According to r2SCAN meta-GGA, N on O's site in amorphous In-Ga-Zn oxide (In:Ga:Zn = 4:1:1) (at an O site originally bonded to In at 2.08 Å, In at 2.12 Å, In at 2.13 Å) (remark: a learned potential made the glass; not checked against measurements, and a related check on crystals missed; the RPA puts such levels lower in energy; one site in one model; in a larger cell the conduction band may take its electrons) has a charge-state transition level (1+/1−) under the CBM of -0.04 eV.
According to RPBE//rev-vdW-DF2, CH2NH on Al-terminated Al3Ti(110) (remark: the same calculation in rev-vdW-DF2 missed its lab check) has an adsorption energy E_ads (negative = bound) of -0.81 eV and a ΔE_form with CH4, NH3 and H2 gases as the energy reference of 1.64 eV.
According to r2SCAN-D4//ωB97X-D3(BJ), gaseous Co(SiCl3)(CO)2 (name: dicarbonyl(trichlorosilyl)cobalt) (remark: a ground state's spin is unsure) has a ΔE_elec(singlet − triplet) of -0.38 eV.
At the HSE06 ΔSCF level, an Al atom (bonded to 3 N at 1.85 Å; 2.1 Å from the defect's centre; 1.2 Å into the Al0.25Ga0.75N from the interface at the N face (000-1) of GaN) at an N vacancy (charge +1; 0.9 Å into the GaN from the interface at the N face (000-1) of GaN) in a stack of Al0.25Ga0.75N coherently grown on (0001)-oriented GaN (remark: atoms' shifts narrowly missed their lab check; one small model of the interface; the alloy is an ordered stand-in; the frozen core made Al's shifts 12% off in test molecules) shows an Al 2p core-level shift relative to the same atom in the defect-free structure of 0.88 eV.
At the CCSD(T)//ωB97X-D3(BJ) level, the gas-phase ion-pair formation e⁻ + GeFBr2 → GeBr2⁺ + F⁻ + e⁻ (remark: not checked against measurements) shows a reaction threshold energy from thermochemistry at 0 K of 9.59 eV.
At the scalar-relativistic r2SCAN level, a free pair of neutral tungsten atoms (lowest state identified, spin-unrestricted SCF) shows a mean-square total spin ⟨S²⟩ at a distance of 0.45 Å of 0.00, a mean-square total spin ⟨S²⟩ at a distance of 0.5 Å of 2.01, a mean-square total spin ⟨S²⟩ at a distance of 0.6 Å of 2.00, a mean-square total spin ⟨S²⟩ at a distance of 0.7 Å of 2.00, a mean-square total spin ⟨S²⟩ at a distance of 0.8 Å of 0.95 and a mean-square total spin ⟨S²⟩ at a distance of 0.9 Å of 0.75.
At the RPBE//r2SCAN+rVV10 level, the reaction GeH4(g) → GeH3* + H* (dissociative adsorption; GeH3 goes to the Si atom and H to the As atom) at the two atoms of one dimer (bare Si and bare As) on clean Si(001) 2×1 (2.36 nm² supercell) (remark: not checked against measurements; other bonds change too; the product isn't quite the equation's) shows a reaction energy ΔE, separated reactants → product of 0.59 eV.
At the vdW-DF2 level, iPrOH adsorbed on Ru(0001), with a quarter layer of O in hcp hollows (2×2) (coverage 0.99 per nm², intact) shows a shortest interfacial O-Ru bond, adsorbate O to substrate Ru of 2.29 Å.
At the rev-vdW-DF2 level, Cp adsorbed on N-terminated ε-TaN(10-11) shows an adsorbate net charge from Bader charge analysis of -0.99 e, a work function change upon adsorption at one adsorbate per 1.12 nm² of -0.46 eV and an upper end of the adsorbate's harmonic vibrational spectrum of 3121 cm^-1.
According to r2SCAN meta-GGA, polar orthorhombic HfO2 (space group Pca2_1) with 6.25% of the cations replaced by Ca and 6.25% by Mo (σ = 0, Hf28Ca2Mo2O64 SQS (one configuration), monodomain, direction 1 = longest axis, direction 3 = +P defined from the fluorite structure) (remark: not checked against measurements) has a second-order elastic constant C11 of 308 GPa, a second-order elastic constant C22 of 374 GPa, a second-order elastic constant C33 of 375 GPa, a second-order elastic constant C23 of 118 GPa, a second-order elastic constant C13 of 87 GPa and a second-order elastic constant C12 of 112 GPa.
At the ωB97X-D3(BJ) level, the reactant complex of the gas-phase ligand exchange NbBr5 + Al(CH3)2Cl → NbBr4Cl + Al(CH3)2Br (singlet) shows a Nb–Br separation for the bond that undergoes scission in the reaction of 2.56 Å, a niobium-bromine bond order from Mayer analysis for the bond that the reaction breaks of 0.86, an Al–Cl separation for the bond that undergoes scission in the reaction of 2.14 Å, an aluminum-chlorine bond order from Mayer analysis for the bond that the reaction breaks of 1.04, a r_Nb–Cl (bond formed during the reaction) of 4.83 Å and a bond order (Mayer) of the Nb–Cl bond formed on going from reactants to products of 0.00.
According to transition-state theory on HSE06-D3(BJ)//r2SCAN+rVV10, MoCl5 adsorbed on a full inhibitor layer of phenylphosphonic acid (bound by PhPO3H2 + OH* → PC6H6O3* + H2O; 3.4 per nm²) on amorphous SiO2 film surface with an areal OH density of 4.1/nm² (1.45 nm² slab cell, gas phase at 10 Pa) (remark: not checked against measurements; one patch of a glass that a learned potential made; the slab has a lower form; with estimated vibrations) has a log₁₀ of the equilibrium fractional surface coverage of the undissociated molecule at 400 °C, reactions excluded of -7.9.
According to PBEsol on r2SCAN geometries, vacancy-mediated migration of ruthenium in iridium dioxide (space group P4_2/mnm) (Ir-site substitutional–vacancy pair, vacancy also on the Ir site) has a magnetic moment of the ruthenium atom in the minimum-energy configuration of 0.0 Bohr magnetons.
According to ωB97X-D3(BJ), gaseous N2F4⁺ (doublet, cation of: tetrafluorohydrazine) has a d(N-F) of 1.288 Å and a R_N–N of 1.945 Å.
At the r2SCAN on r2SCAN+rVV10 geometries level, intact adsorbed TaCl5 on am-HfO2 with a surface OH concentration of 6.7 per nm² (θ = 0.84 nm⁻²) (remark: one small patch, and a learned potential made the glass; a bond of the surface opens) shows an E_vac(with adsorbate) − E_vac(without adsorbate) of 1.67 eV.
At the HISS level, O-vacancy defect near the interface between Al2O3 and Al0.25Ga0.75N(0001) (3.6 Å from the Ga-face Al0.25Ga0.75N (0001) interface (interface 1) into the amorphous Al2O3, bonded to 3 Al, E_F at the Al0.25Ga0.75N VBM, O2-molecule reservoir) (remark: one site in one model; not checked against measurements) shows a defect formation energy in charge state 0 of 6.74 eV.
At the DD-RSH-CAM level, a manganese atom occupying a titanium lattice site in anatase (titania) (remark: this method missed its lab check on levels) shows a FWHM at 300 K of the luminescence from electron capture by a centre of charge 0 of 0.82 eV.
According to DD-PBE0 on HSE06 geometries, an oxygen atom occupying an arsenic lattice site in ZB gallium(III) arsenide (S = 1/2 center, net charge 0, symmetry ~C3v) (remark: this charge is never the stable one) has a total arsenic spin population of 0.34 electrons, a total gallium spin population of 0.58 electrons and a total oxygen spin population of 0.08 electrons.
At the r2SCAN meta-GGA level, an O atom (bonded to 4 Zn; 2.34 Å from the defect) at an O vacancy (charge 0; the missing O was bonded to 4 Zn; nearest metals Zn at 1.5 Å, Zn at 1.6 Å, Zn at 2.3 Å, Zn at 2.4 Å and Zn at 3.6 Å) in amorphous Ga-Zn-O with Ga:Zn = 1:5 (remark: such values missed their lab check; a learned potential made the glass) shows a ¹⁷O C_Q of -2.21 MHz and an EFG tensor asymmetry of 0.52.
According to r2SCAN+rVV10, an unsupported (0001) slab of corundum-type α-Al2O3 (space group R-3c) containing 8 cation layers (indexed with a = 4.8 Å, b = 4.8 Å, c = 13.0 Å, coverage of 2 HF per 20 Å² on each surface) (remark: not checked against measurements; the lowest empty level may be a vacuum state; sensitive to the arrangement of H; the k-mesh can miss a band edge) has an E_vac − E_CBM at the surface with the higher vacuum level of 2.00 eV, a depth of the conduction band minimum below the lower of the two surface vacuum levels of 0.51 eV and a calculated band gap E_g (counting any surface states) of 5.30 eV.
According to RPBE//rev-vdW-DF2, the reaction Co(iPr-amd)* + H* → Co* + HiPr-amd* on Co/Si-terminated CoSi(100) (HiPr-amd: N,N'-diisopropylacetamidine, iPr-amd: N,N'-diisopropylacetamidinate) (remark: only an estimate, as no saddle converged) has an E_act vs. separately adsorbed reactants of 1.63 eV.
According to r2SCAN-D4//ωB97X-D3(BJ), the gas-phase dissociative electron attachment e⁻ + GeMeCl3 → GeMeCl2 + Cl⁻ (remark: not checked against measurements) has a reaction threshold energy from thermochemistry at 0 K of 0.37 eV.
According to harmonic transition-state theory on optB88-vdW//rev-vdW-DF2, the reaction CH3NCH* → CH3N* + CH* on Mo(110) (remark: the same calculation in rev-vdW-DF2 missed its lab check on barriers) has a log10(k_1/s⁻¹), forward step, T = 200 °C of 5.6, a log10(k_1/s⁻¹), forward step, T = 300 °C of 7.0, a log10(k_1/s⁻¹), forward step, T = 400 °C of 7.9 and a log10 of the reverse rate coefficient in s⁻¹ per surface site at 300 °C, for unit coverages of the reacting species of -3.5.
According to r2SCAN meta-GGA, the polar Pca2₁ phase of HfO2 with 3.12 cat.% Sr and compensating vacancies on 1.56% of O sites (coherent with the (111) plane of the polar phase at -2% biaxial strain, in its own most stable orientation, one SQS supercell (Hf31SrO63)) (remark: not checked against measurements) has a calculated band gap E_g (counting any defect levels) of 4.22 eV.
According to ωB97M-V without VV10//ωB97X-D3(BJ), gaseous In(vinyl)2 (name: divinylindium) (remark: not checked against measurements) has an α_iso (static, electronic) of 14.5 Å3.
At the DFT (PBEsol) level, La3In4Ge (space group I4/mcm) (geometry optimized at the r²SCAN level) shows a product of bulk resistivity and electron mean free path for current along a, with constant mean free path of 29.6 ×10⁻¹⁶ Ω m², a product of bulk resistivity and electron mean free path for current along c, with constant mean free path of 32.0 ×10⁻¹⁶ Ω m² and a resistivity × mean free path (constant MFP, based on direction-averaged conductivity) of 30.3 ×10⁻¹⁶ Ω m².
At the RPBE on rescaled rev-vdW-DF2 geometries level, one In atom filling a single Al vacancy 4.1 Å beneath the Al/Co-terminated (110) facet of CoAl (remark: the same calculation in rev-vdW-DF2 missed its lab check on pure metals) shows a substitution energy of In for Al (In referenced to gas-phase InH3 minus 3/2 H2, Al to solid Al) of 0.50 eV.
At the RPBE//r2SCAN+rVV10 level, the reaction NH3(g) + CH3* → NH2* + CH4(g) (exchange with a surface group; the molecule's H atom bonds to the surface group's C atom, and the rest of the molecule stays on the surface) at a surface Ga atom on H-terminated GaN(0001) apart from the reaction site (3/4 ML H, with an H-terminated Ga neighbour, 1.05 nm² supercell) (remark: not checked against measurements; includes a rearrangement after desorption) shows an energy needed to release the adsorbed product into the gas phase of -0.58 eV.
At the RPBE level, titanium mononitride (space group Fm-3m) (uniaxial tension along [111] superimposed on a constant hydrostatic tensile stress of 2 GPa, other stress components relaxed, stress and strain relative to the hydrostatic state) shows a true tensile stress at 1% strain of 3.99 GPa, a true tensile stress at 2.5% strain of 9.84 GPa, a true tensile stress at 5% strain of 19.3 GPa, a true tensile stress at 7.5% strain of 28.2 GPa, a true tensile stress at 10% strain of 36.8 GPa and a true tensile stress at 12.5% strain of 44.9 GPa.
According to rev-vdW-DF2, a bilayer of WSSe (Se-W-S from the bottom) on WSSe (S-W-Se from the bottom) sliding from AbA BaB to AbA CbC stacking (sites labeled bottom to top, uppercase for anions and lowercase for cations) (remark: not checked against measurements) has an a (constrained to the monolayer lattice constant a_ML) of 3.234 Å.
According to r2SCAN meta-GGA, the Σ9 (552)/(-1-12)[1-10] asymmetric tilt grain boundary in bcc Nb has a radius of the largest sphere that contains no nucleus of 2.13 Å.
At the ωB97M-V/SMD//B3LYP-D4 level, aqueous Ga-P scission with HBr as the etching species (Ga(OH)2(H2O)-PH2 cluster for GaP) (extra explicit H2O: 3, etchant: 1 mol/L, preassociated, pathway: metal binds incoming ligand first) (remark: this method missed its lab check; includes the metal's uptake of water; the metal may hold too few waters) shows an electronic complexation energy (reactant complex minus separated reactants) of -95.3 kJ mol⁻¹, a relative electronic energy of TS1 (Ga–Br bond forming, separated reactants = 0) of -81.9 kJ mol⁻¹, an electronic energy of the 1st intermediate (target bond intact, non-water ligand added to the metal) minus the sum of the electronic energies of the isolated reactants of -107.9 kJ mol⁻¹, a relative electronic energy of TS2 (3 H transfers, separated reactants as zero) of -29.7 kJ mol⁻¹, an IM2 electronic energy vs. isolated reactants (non-water ligand added to metal, target bond unbroken) of -83.7 kJ mol⁻¹ and an electronic energy of TS3 (Ga-P bond cleavage) relative to the separated reactants of -85.0 kJ mol⁻¹.